Calculated properties

zinc-blende HgTe by r2SCAN0 → calculated Eg^dir 0.382 eV [experimental value: band gap = 0.0 eV (zincblende, 298 K, zero-gap, direct)]